A sheet of MoSSe (+1.6% uniaxial strain in its plane, at right angles to a shortest lattice vector, other dimensions held) was studied in HSE06@PBE, where its theoretical smallest direct gap equals 2.159 eV.